Calculated properties

Compound, Symmetry, Case, Theory, Remark, Result
Hf5Te4, No. 87, (110) surface plane, r²SCAN, "on (110), next to Hf", "r2SCAN H2O* dissociation barrier 0.87 eV; dissociative adsorption barrier of gas-phase H2O (r2SCAN) 0.09 eV; energy of dissociatively adsorbed H2O with adjacent fragments, using the r²SCAN functional -1.57 eV; r2SCAN transition-state energy for H2O dissociation 0.089 eV"
Ca3Au4Ga4, No. 71, (011) surface plane, r²SCAN, "on (011), O next to Ca, H to Au and Ca", r2SCAN H2O* dissociation barrier 0.48 eV; r2SCAN transition-state energy for H2O dissociation -0.504 eV
Hf2CS MAX phase, P63/mmc, (0001) surface, r²SCAN, "on (0001), O next to Hf, H to Hf and S", r2SCAN H2O* dissociation barrier 0.55 eV; r2SCAN transition-state energy for H2O dissociation -0.939 eV
ZrPtZn, Pnma, (210) surface, r²SCAN, "on (210), O next to Zr, H to Pt and Zr", "r2SCAN H2O* dissociation barrier 0.33 eV; r2SCAN transition-state energy for H2O dissociation -0.74 eV; energy of dissociatively adsorbed H2O with adjacent fragments, using the r²SCAN functional -2.17 eV"
MnFeB3, No. 63, (131) surface plane, r²SCAN, "on (131), O next to Fe, H to B and Fe", r2SCAN H2O* dissociation barrier 1.00 eV; dissociative adsorption barrier of gas-phase H2O (r2SCAN) 0.43 eV; r2SCAN transition-state energy for H2O dissociation 0.434 eV
Li4CoSbO6, No. 5, (10-1) surface plane, r²SCAN, "on (10−1), O next to Sb, H to O and Sb", r2SCAN H2O* dissociation barrier 0.32 eV; r2SCAN transition-state energy for H2O dissociation -0.46 eV
Mn4Co5Ga, P4/mmm, (001) surface, r²SCAN, "on (001), next to Co", "r2SCAN H2O* dissociation barrier 0.91 eV; dissociative adsorption barrier of gas-phase H2O (r2SCAN) 0.62 eV; energy of dissociatively adsorbed H2O with adjacent fragments, using the r²SCAN functional -0.62 eV; r2SCAN transition-state energy for H2O dissociation 0.624 eV"
HfTiAl, No. 194, (11-20) surface plane, r²SCAN, "on (11−20), next to Hf and Ti", r2SCAN H2O* dissociation barrier 0.30 eV; r2SCAN transition-state energy for H2O dissociation -0.59 eV
HfCu2, No. 191, (11-20) surface plane, r²SCAN, "on (11−20), O next to Hf, H to Cu and Hf", "r2SCAN H2O* dissociation barrier 0.33 eV; r2SCAN transition-state energy for H2O dissociation -0.66 eV; energy of dissociatively adsorbed H2O with adjacent fragments, using the r²SCAN functional -3.13 eV"
MgHf, No. 129, (001) surface plane, r²SCAN, "on (001), nearest to Mg", r2SCAN H2O* dissociation barrier 0.33 eV; r2SCAN transition-state energy for H2O dissociation -0.257 eV
CeIn2Bi, No. 123, (111) surface plane, r²SCAN, "on (111), O next to Ce, H to Ce and In", "r2SCAN H2O* dissociation barrier 0.81 eV; energy of dissociatively adsorbed H2O with adjacent fragments, using the r²SCAN functional -1.02 eV; r2SCAN transition-state energy for H2O dissociation -0.057 eV"
Ni3PtGe4, No. 11, (012) surface plane, r²SCAN, "on (012), O next to Ge, H to Pt", r2SCAN H2O* dissociation barrier 0.63 eV; dissociative adsorption barrier of gas-phase H2O (r2SCAN) 0.28 eV; r2SCAN transition-state energy for H2O dissociation 0.279 eV
Cu54Au11, No. 174, (10-10) surface plane, r²SCAN, "on the Au side of (10−10), next to Cu", "r2SCAN H2O* dissociation barrier 0.75 eV; dissociative adsorption barrier of gas-phase H2O (r2SCAN) 0.25 eV; energy of dissociatively adsorbed H2O with adjacent fragments, using the r²SCAN functional -0.78 eV; r2SCAN transition-state energy for H2O dissociation 0.249 eV"
Ta3MnRu4, No. 47, (001) surface plane, r²SCAN, "on the TaRu side of (001), O next to Ta, H to Ru and Ta", "r2SCAN H2O* dissociation barrier 0.25 eV; energy of dissociatively adsorbed H2O with adjacent fragments, using the r²SCAN functional -2.52 eV; r2SCAN transition-state energy for H2O dissociation -0.875 eV"
Th6Mn23-type Zr6Fe23, No. 225, (100) surface plane, r²SCAN, "on the Zr4Fe3 side of (100), nearest to Zr", r2SCAN H2O* dissociation barrier 0.15 eV; r2SCAN transition-state energy for H2O dissociation -0.725 eV
Ti6Sn2As, P-62m, (11-21) surface, r²SCAN, "on the TiSn side of (11−21), next to Ti", "r2SCAN H2O* dissociation barrier 0.14 eV; energy of dissociatively adsorbed H2O with adjacent fragments, using the r²SCAN functional -3.82 eV"
Zr3AsTe3, P21/m, (001) surface, r²SCAN, "on (001), O next to Zr, H to Te and Zr", r2SCAN H2O* dissociation barrier 1.14 eV; dissociative adsorption barrier of gas-phase H2O (r2SCAN) 0.34 eV; r2SCAN transition-state energy for H2O dissociation 0.341 eV
Y3MgZn4, No. 166, (01-18) surface plane, r²SCAN, "on (01−18), O next to Y, H to Y and Zn", "r2SCAN H2O* dissociation barrier 0.19 eV; energy of dissociatively adsorbed H2O with adjacent fragments, using the r²SCAN functional -3.26 eV; r2SCAN transition-state energy for H2O dissociation -0.787 eV"
Y2Cu2Zn, No. 71, (011) surface plane, r²SCAN, "on (011), O next to Y, H to Cu and Y", "r2SCAN H2O* dissociation barrier 0.18 eV; r2SCAN transition-state energy for H2O dissociation -0.77 eV; energy of dissociatively adsorbed H2O with adjacent fragments, using the r²SCAN functional -2.73 eV"
TiFe6Ge6, P6/mmm, (0001) surface, r²SCAN, "on (0001), O next to Ge, H to Fe", "r2SCAN H2O* dissociation barrier 0.96 eV; dissociative adsorption barrier of gas-phase H2O (r2SCAN) 0.68 eV; energy of dissociatively adsorbed H2O with adjacent fragments, using the r²SCAN functional -0.40 eV; r2SCAN transition-state energy for H2O dissociation 0.68 eV"
Ti2W, No. 12, (001) surface plane, r²SCAN, "on (001), next to Ti", r2SCAN H2O* dissociation barrier 0.15 eV; r2SCAN transition-state energy for H2O dissociation -0.853 eV
Pd25Ge9, No. 147, (10-10) surface plane, r²SCAN, "on the second side of (10−10), O next to Ge, H to Pd", "r2SCAN H2O* dissociation barrier 1.08 eV; dissociative adsorption barrier of gas-phase H2O (r2SCAN) 0.62 eV; energy of dissociatively adsorbed H2O with adjacent fragments, using the r²SCAN functional -0.47 eV; r2SCAN transition-state energy for H2O dissociation 0.619 eV"
NbNi4, No. 87, (121) surface plane, r²SCAN, "on (121), O next to Nb, H to Nb and Ni", "r2SCAN H2O* dissociation barrier 0.48 eV; r2SCAN transition-state energy for H2O dissociation -0.485 eV; energy of dissociatively adsorbed H2O with adjacent fragments, using the r²SCAN functional -1.92 eV"
TiNi2B4, Immm, (001) surface, r²SCAN, "on (001), O next to Ni, H to B", r2SCAN H2O* dissociation barrier 1.21 eV; dissociative adsorption barrier of gas-phase H2O (r2SCAN) 0.67 eV; r2SCAN transition-state energy for H2O dissociation 0.668 eV